Q: What does r2SCAN give for Se7 Te1 Zn8 in F-43m, cubic?
A: The electron-phonon contribution to the band gap temperature coefficient at 300 K (fixed lattice) is -0.31 meV/K, the electron-phonon zero-point renormalization of the band gap (fixed lattice) is -60 meV and the constant-volume vibrational band-gap renormalisation at 300 K is -130 meV.

Task: estimate the r2SCAN result for BaBi2O6 in P-31m.
Answer: electron-phonon contribution to the band gap temperature coefficient at 300 K (fixed lattice) -0.91 meV/K, electron-phonon zero-point renormalization of the band gap (fixed lattice) -379 meV and constant-volume vibrational band-gap renormalisation at 300 K -552 meV

Q: What does r2SCAN give for Cd1 Cu2 Ge1 S3 Te1 in Cm, monoclinic?
A: The electron-phonon contribution to the band gap temperature coefficient at 300 K (fixed lattice) is -0.15 meV/K, the electron-phonon zero-point renormalization of the band gap (fixed lattice) is -42 meV and the constant-volume vibrational band-gap renormalisation at 300 K is -68 meV.

Task: estimate the r2SCAN result for Al3 N4 Y1 in Cm, monoclinic.
Answer: lattice dilation term of the bandgap temperature coefficient at 300 K -0.05 meV/K, lattice expansion contribution to the zero-point renormalization of the band gap -39 meV and band gap shift at 300 K due to zero-point and thermal lattice expansion -44 meV

Q: What does r2SCAN give for Bi1 O2 Rb1 in C2/c, monoclinic?
A: The electron-phonon contribution to the band gap temperature coefficient at 300 K (fixed lattice) is -0.65 meV/K, the electron-phonon zero-point renormalization of the band gap (fixed lattice) is -313 meV and the constant-volume vibrational band-gap renormalisation at 300 K is -427 meV.

Measurements on CdS (P63mc) find an electronic permittivity of 5.26.
Q: What does r2SCAN give for rock-salt CdS?
A: The bandgap temperature coefficient dE_g/dT at 300 K is 0.40 meV/K, the band gap ZPR is -30 meV, the band gap renormalization at 300 K is 77 meV, the temperature-induced bandgap shift from 0 K to 300 K is 107 meV and the Tr(ε∞)/3 is 7.80.

Q: What does r2SCAN give for cubic BAs?
A: The lattice dilation term of the bandgap temperature coefficient at 300 K is 0.01 meV/K, the lattice expansion contribution to the zero-point renormalization of the band gap is 8 meV and the band gap shift at 300 K due to zero-point and thermal lattice expansion is 9 meV.

Task: estimate the r2SCAN result for Al1 F6 In1 Mg1 in P312, trigonal.
Answer: bandgap temperature coefficient dE_g/dT at 300 K -1.77 meV/K, band gap ZPR -585 meV, band gap renormalization at 300 K -965 meV, temperature-induced bandgap shift from 0 K to 300 K -380 meV and Tr(ε∞)/3 2.30

Task: estimate the r2SCAN result for Cu1 Ge1 Se7 Y3 in P63, hexagonal.
Answer: lattice dilation term of the bandgap temperature coefficient at 300 K -0.06 meV/K, lattice expansion contribution to the zero-point renormalization of the band gap -2 meV and band gap shift at 300 K due to zero-point and thermal lattice expansion -16 meV

Q: What does r2SCAN give for As2 Ca1 Sr1 Zn1 in Cmc21, orthorhombic?
A: The bandgap temperature coefficient dE_g/dT at 300 K is -0.09 meV/K, the band gap ZPR is -43 meV, the band gap renormalization at 300 K is -59 meV, the temperature-induced bandgap shift from 0 K to 300 K is -16 meV and the Tr(ε∞)/3 is 9.10.

Q: What does r2SCAN give for forsterite (Mg2SiO4)?
A: The lattice dilation term of the bandgap temperature coefficient at 300 K is -0.24 meV/K, the lattice expansion contribution to the zero-point renormalization of the band gap is -86 meV and the band gap shift at 300 K due to zero-point and thermal lattice expansion is -125 meV.

Task: estimate the r2SCAN result for SrSi6N8 in Imm2.
Answer: electron-phonon contribution to the band gap temperature coefficient at 300 K (fixed lattice) -0.66 meV/K, electron-phonon zero-point renormalization of the band gap (fixed lattice) -483 meV and constant-volume vibrational band-gap renormalisation at 300 K -600 meV

Task: estimate the r2SCAN result for Al5 P3 Se3 in Pmm2, orthorhombic.
Answer: electron-phonon contribution to the band gap temperature coefficient at 300 K (fixed lattice) -0.51 meV/K, electron-phonon zero-point renormalization of the band gap (fixed lattice) -121 meV and constant-volume vibrational band-gap renormalisation at 300 K -224 meV

Q: What does r2SCAN give for Al1 Ga3 O6 in P-1, triclinic?
A: The electron-phonon contribution to the band gap temperature coefficient at 300 K (fixed lattice) is -0.62 meV/K, the electron-phonon zero-point renormalization of the band gap (fixed lattice) is -517 meV and the constant-volume vibrational band-gap renormalisation at 300 K is -611 meV.

Task: estimate the r2SCAN result for breyite (CaSiO3).
Answer: electron-phonon contribution to the band gap temperature coefficient at 300 K (fixed lattice) -1.14 meV/K, electron-phonon zero-point renormalization of the band gap (fixed lattice) -743 meV and constant-volume vibrational band-gap renormalisation at 300 K -933 meV

Q: What does r2SCAN give for Al7BN8 in Cm?
A: The electron-phonon contribution to the band gap temperature coefficient at 300 K (fixed lattice) is -0.41 meV/K, the electron-phonon zero-point renormalization of the band gap (fixed lattice) is -431 meV and the constant-volume vibrational band-gap renormalisation at 300 K is -483 meV.